Calculations on Al₃Ti₃Si₂C₄ (space group P-3m1, trigonal) with r2SCAN yield a lattice parameter a of 3.061 angstrom and a c-axis length of 17.63 angstrom.

With r2SCAN, we obtain for V₂TaGe₆ (space group C222, orthorhombic) a lattice parameter a of 4.870 angstrom, a b-axis length of 8.377 angstrom, a c-axis length of 6.623 angstrom, a volumetric mass density of 8.833 g/cc, a mean nearest-neighbour distance of 2.590 angstrom and a smallest interatomic separation of 2.567 angstrom.

Calculations on Ru₃Mo (space group Cmcm, orthorhombic) with PBEsol yield a lattice parameter a of 5.443 angstrom, a b-axis length of 9.402 angstrom, a c-axis length of 4.310 angstrom, a volumetric mass density of 12.02 g/cc, a mean nearest-neighbour distance of 2.663 angstrom and an average distance d_avg from Mo to the 12 nearest atoms of 2.692 angstrom.

Calculations on PdPt₂Ge (space group C2/m, monoclinic) with r2SCAN yield a lattice parameter a of 7.790 angstrom, a b-axis length of 7.916 angstrom, a c-axis length of 5.467 angstrom, a volumetric mass density of 15.52 g/cc, a mean nearest-neighbour distance of 2.475 angstrom and an average distance d_avg from Pd to the 13 nearest atoms of 2.850 angstrom.

Calculations on magnesium on the indium site in ordered Ag₃In₀.₅Al₀.₅ (space group R-3, rhombohedral) (1 in 4) with r2SCAN yield a lattice parameter a of 7.702 angstrom, a c-axis length of 8.458 angstrom, an average distance from the dopant site to its 12 nearest neighbors of 2.944 angstrom and a volume change per atom of -0.809 %.

Calculations on indium on the tin site (5-fold site) in SnZrS₃Se (space group P1, triclinic) (1 in 4) with r2SCAN+rVV10 yield a lattice parameter a of 3.678 angstrom, a b-axis length of 6.510 angstrom, a c-axis length of 12.45 angstrom, an average distance from the dopant site to its 5 nearest neighbors of 2.661 angstrom and a volume change per atom of -0.668 %.

With r2SCAN, we obtain for Bi₃La₄Te (space group I4/mmm, tetragonal) a lattice parameter a of 6.618 angstrom and a c-axis length of 13.24 angstrom.

With r2SCAN, we obtain for fluorine on the carbon site in ZrHfCS (space group P-6m2, hexagonal) (1 in 8) a lattice parameter a of 3.423 angstrom, a c-axis length of 12.17 angstrom and a volume change per atom of 1.576 %.